Calculated properties

With r2SCAN+rVV10 with HSE06 band edges, we obtain for Zn(0001) deposited on anatase-structured TiO2(001) an n-SBH of 0.07 eV.

With r2SCAN with hybrid band edges, we obtain for a GaSb channel with an a-Sc0.9B0.1O1.5 dielectric (remark: a learned potential made the glass; this method failed its lab check) a conduction band discontinuity ΔE_c (positive if higher in Sc0.9B0.1O1.5) of 2.213 eV and a valence band discontinuity ΔE_v (positive if higher in GaSb) of 3.32 eV.

With r2SCAN+rVV10 with HSE06 band edges, we obtain for the InGaZnO4(11-20)/SiSe2(110) heterojunction a valence band discontinuity ΔE_v (positive if higher in InGaZnO4) of -0.53 eV and a conduction band discontinuity ΔE_c (positive if higher in InGaZnO4) of -0.20 eV.

With r2SCAN+rVV10 with dielectric-dependent hybrid r2SCAN band edges, we obtain for the CdGeAs2(101)/CuInSe2(101) heterojunction, fit 2 (remark: this method missed its lab check) a valence band discontinuity ΔE_v (positive if higher in CdGeAs2) of 0.61 eV and a conduction band discontinuity ΔE_c (positive if higher in CdGeAs2) of 0.29 eV.

Calculations on the IrO2(110)–1L ZrSe3 interface with r2SCAN+rVV10 with HSE06 band edges (remark: the sheet didn't stay whole; this method failed a lab check: a barrier's change between two contacts, against spectra) yield an n-SBH of 0.391 eV and a p-SBH of 0.833 eV.

With r2SCAN with HSE06 band edges, we obtain for CuAl on AlGaN2(000-1) (remark: this method failed its lab check) an n-SBH of 2.24 eV and a p-SBH of 1.94 eV.

With HSE06 + SOC, we obtain for MgS/Ge1−xSnx (x = 0.03125), strained to GaAs (110) a valence band discontinuity ΔE_v (positive if higher in MgS) of -3.376 eV, a calculated band gap E_g of MgS of 4.532 eV and a calculated band gap E_g of Ge0.96875Sn0.03125 of 0.579 eV.

With r2SCAN+rVV10 with HSE06 band edges, we obtain for CaPdF6(01-12) with a PdHg(101) overlayer (remark: this method failed a lab check: a barrier's change between two metals on one substrate) an n-SBH of 0.88 eV and a p-SBH of 3.55 eV.

With DFT (r2SCAN), we obtain for Cd on AlP(110) an interfacial energy σ of 0.91 J/m2.

Calculations on a largely disordered AlMg gate on a-HfO2, with 4.5 O/nm² at the interface with DFT (r2SCAN) (remark: a learned potential made the glass; this method failed its lab check) yield an eWF of 3.331 eV.

Calculations on the MoxW1−xS2 (x = 0.25)/ZrSeS vdW heterojunction with r2SCAN+rVV10 with HSE06 band edges (remark: this method failed a lab check: barrier for holes) yield a valence band discontinuity ΔE_v (positive if higher in ZrSeS) of -0.250 eV.

With DFT (r2SCAN), we obtain for Fe3Ca on amorphous ZrO2 (remark: a learned potential made the glass) an electrode work function (WF) after interface cleavage of 2.889 eV and an unrelaxed work of separation of 2.774 J/m2.

Calculations on Ge(110) on a ZnGeAs2(110) substrate with r2SCAN+rVV10 yield an ideal work of adhesion of 2.10 J/m2, a minimum film–substrate interatomic distance of 2.39 angstrom and an interface dipole energy of 0.04 eV.

With r2SCAN+rVV10, we obtain for TiH2(112) on a TiPtSn(110) substrate (remark: this method failed a lab check: work of separation) an ideal work of separation (W_sep) of 2.53 J/m2.

Calculations on Pnma GeS(100) on Pbcn AlTaO4(001) with r2SCAN+rVV10 with HSE06 band edges yield a valence band discontinuity ΔE_v (positive if higher in GeS) of 3.83 eV and a conduction band discontinuity ΔE_c (positive if higher in GeS) of 0.54 eV.

Calculations on a Zr3Ni gate on a-SiO2 with DFT (r2SCAN) (remark: a learned potential made the glass) yield an eWF of 3.481 eV, an electrode work function (WF) after interface cleavage of 3.315 eV and an unrelaxed work of separation of 2.704 J/m2.

With r2SCAN+rVV10, we obtain for monolayer WSSe (Se side down) on Co(0001) an unrelaxed work of separation W_sep of 0.955 J/m2, an interlayer distance of 2.469 angstrom, a contact work function of 5.138 eV and a vacuum level (VL) shift due to the added sheet of -0.271 eV.

Calculations on the InSb(110)/GaP(110) heterojunction with r2SCAN+rVV10 with HSE06 band edges yield a valence band discontinuity ΔE_v (positive if higher in InSb) of 0.46 eV and a conduction band discontinuity ΔE_c (positive if higher in InSb) of -1.66 eV.

Calculations on the KSmS2(0001)/Sr2GeSe4(010) heterojunction with r2SCAN+rVV10 with HSE06 band edges (remark: 4f levels left out) yield a valence band discontinuity ΔE_v (positive if higher in KSmS2) of 0.23 eV and a conduction band discontinuity ΔE_c (positive if higher in KSmS2) of 0.69 eV.

Calculations on TiN(001) deposited on NiSi(210) with r2SCAN+rVV10 yield a separation work of 1.70 J/m2, a min(W_sep, 2γ_metal) of 1.70 J/m2, a contact angle of 93 deg and an interfacial distance of 1.89 angstrom.

Calculations on Ti2AlN on ZnO(000-1) with DFT (r2SCAN) yield an interfacial energy σ of -4.81 J/m2.

With r2SCAN+rVV10, we obtain for Pnma BiCuS2(001) on I4/mmm Nd2O2Te(103) an ideal work of separation (W_sep) of 0.62 J/m2, a shortest distance across the interface of 2.06 angstrom and an interface dipole potential of 0.68 eV.

Calculations on an Er3Si5/AlN(000-1) Schottky junction with DFT (r2SCAN) yield an interfacial energy σ of 1.26 J/m2.

Calculations on the BaAl2O4(0001)/hexagonal BN(0001) heterojunction with r2SCAN+rVV10 with HSE06 band edges yield a valence band discontinuity ΔE_v (positive if higher in BaAl2O4) of -1.04 eV and a conduction band discontinuity ΔE_c (positive if higher in BaAl2O4) of -0.93 eV.